First-principles data

[LDA] trigonal Fe7GaAl4(10-10) (P-3m1), 7.0 Å film (remark: doubtful: the cells may differ in a second way, such as a distortion that only some of them made, so their differences needn't come from the stated change): density of states within about 0.2 eV of the Fermi level = 0.870 states/eV per atom, spin polarisation near the Fermi level = -41.30 %, largest spin moment on one atom = 2.478 μB
[vdW-DF-C09] tetragonal Mg4LaIr2(100) (P42/mnm), 12.6 Å film: density of states within about 0.2 eV of the Fermi level = 0.473 states/eV per atom
[r2SCAN] CaLa, (110)-oriented film, about 10 Å thick ({100} on the underlying cubic axes), with Sr for the outermost Ca: density of states within about 0.2 eV of the Fermi level = 1.455 states/eV per atom
[HSE06] Nb6CN2, (10-10) film, about 9 Å thick (on the ordered crystal's own axes), with W for the outermost Nb: density of states within about 0.2 eV of the Fermi level = 0.433 states/eV per atom